Simulation summary

Task: estimate the PBE0-D3(BJ) on r2SCAN+rVV10 geometries result for the reaction Si-Si + HCl → Si-Cl + H-Si of one molecule with one Si-Si bond in silicon-rich hydrogenated amorphous silicon nitride (SiN:H) with 13% H (modelled as Si52N56H16) (at one 2.44 Å bond picked as typical, with the attacked Si bonded to 3 N and 1 Si, and the leaving Si to 3 N and 1 Si at angles of 90°, 114° and 119° to the bond) (remark: not checked against measurements; the glass is a bond-switching model).
Answer: initial-state energy (molecule next to the bond) referenced to the free gas and the bare glass 3.49 eV

Q: What does r2SCAN on r2SCAN+rVV10 geometries give for the reaction B-N + CH3OH → B-OCH3 + H-N of one molecule with one B-N bond in amorphous SiBCN with 8% H (modelled as Si28B24N54C8H10) (at one 1.44 Å bond picked as typical, with the attacked B bonded to 2 N and 1 C, and the leaving N to 2 B and 1 Si at angles of 117° and 121° to the bond) (remark: not checked against measurements; the glass is a bond-switching model; other bonds change too; this glass's gap and easiest reactions may be those of defects; counted from a lower form of the glass)?
A: The initial-state energy (molecule next to the bond) referenced to the free gas and the bare glass is -0.22 eV.

Q: What does r2SCAN+rVV10 give for the reaction Si-OH + HBr → Si-Br + H2O of one molecule with one Si-OH bond in Si36O75H6 model of amorphous SiO2 with a 1:6 OH-to-Si ratio (at one 1.61 Å bond picked for a low transition state, with the attacked Si bonded to 4 O, and the leaving O to 1 H and 1 Si at an angle of 125° to the bond) (remark: not checked against measurements; the glass is a bond-switching model)?
A: The initial-state energy (molecule next to the bond) referenced to the free gas and the bare glass is -0.19 eV.

Q: What does r2SCAN+rVV10 give for the reaction Si-O + H2 → Si-H + H-O of one molecule with one Si-O bond in a-SiO2 (normal density, bond-switching model) (at one 1.64 Å bond picked for a low product, with the attacked Si bonded to 4 O, and the leaving O to 2 Si at an angle of 143° to the bond) (remark: not checked against measurements; the glass is a bond-switching model)?
A: The initial-state energy (molecule next to the bond) referenced to the free gas and the bare glass is -0.12 eV.

Task: estimate the PBE0-D3(BJ) on r2SCAN+rVV10 geometries result for the reaction Si-O + HBr → Si-Br + H-O of one molecule with one Si-O bond in glassy SiO_x at x = 1.75 (Si40O70 structural model) (at one 1.62 Å bond picked as typical, with the attacked Si bonded to 4 O, and the leaving O to 2 Si at an angle of 127° to the bond) (remark: not checked against measurements; the glass is a bond-switching model).
Answer: initial-state energy (molecule next to the bond) referenced to the free gas and the bare glass -0.17 eV

Q: What does r2SCAN+rVV10 give for the reaction Zn-O + CH3OH → Zn-OCH3 + H-O of one molecule with one Zn-O bond in InGaZnO4 in non-crystalline form (at one 1.99 Å bond picked as typical, with the attacked Zn bonded to 5 O, and the leaving O to 3 Zn and 1 Ga at angles of 101°, 105° and 132° to the bond) (remark: not checked against measurements; a learned potential made the glass; other bonds change too; the search is unsure in glasses with a metal)?
A: The initial-state energy (molecule next to the bond) referenced to the free gas and the bare glass is 3.30 eV.

Q: What does r2SCAN+rVV10 give for the reaction Si-O + HCl → Si-Cl + H-O of one molecule with one Si-O bond in Si30B8O72 model of borosilicate glass with four B for every 15 Si (at one 1.62 Å bond picked as typical, with the attacked Si bonded to 4 O, and the leaving O to 2 Si at an angle of 151° to the bond) (remark: not checked against measurements; the glass is a bond-switching model)?
A: The initial-state energy (molecule next to the bond) referenced to the free gas and the bare glass is -0.45 eV.

Task: estimate the r2SCAN on r2SCAN+rVV10 geometries result for the reaction B-O + CH3OH → B-OCH3 + H-O of one molecule with one B-O bond in BPSG dielectric containing three boron and two phosphorus atoms per 14 silicon atoms (represented by Si28B6P4O75) (at one 1.35 Å bond picked for a low product, with the attacked B bonded to 3 O, and the leaving O to 1 B and 1 Si at an angle of 155° to the bond) (remark: not checked against measurements; the glass is a bond-switching model).
Answer: initial-state energy (molecule next to the bond) referenced to the free gas and the bare glass -0.35 eV